Calculated properties

crystal	theory	differential Ead of O (θ from 1/2 to 1 ML) [eV]
O_ads on Rh(111) covered with one monolayer of Ru (strain = +0.7%)	HSE06 (VASP, free layers: 2, k points: 12, layers: 4)	-1.84